Computed values

| Crystal | Symmetry | Case | Functional | Remark | Result |
|---|---|---|---|---|---|
| HF-induced splitting of SiH(GeH3)2-OH (SiGe model cluster) at its Si–O bond with H3O⁺ as co-reactant under aqueous conditions | - | reactants plus 3 explicit H2O, preformed etchant complex conc. 1 M, associative mechanism | r²SCAN-D4/SMD//B3LYP-D4 | this method missed its lab check | Gibbs free energy of activation ΔG‡ at 25 °C for the greatest climb from the reactants or any previously reached minimum 48.3 kJ mol⁻¹; lg(k/s⁻¹) per bond from Eyring theory at 25 °C and c(preassociated etchant) = 1 mol/L 4.3 |
| zinc-blende AlAs | F-43m | C on As's site next to O on As's site, charge 0, atom: O with 3 Al at 1.92 to 1.93 Å, part of the defect | r²SCAN ΔSCF | such values missed their lab check; one k-point can split like atoms by about 0.3 eV | O 1s core-level shift with respect to O_As in the +1 charge state -0.28 eV; initial-state component of the O 1s XPS chemical shift, referenced to oxygen substituting for arsenic in the +1 charge state -0.32 eV; core-hole screening contribution to the O 1s binding-energy shift with respect to substitutional O_As with charge +1 0.04 eV |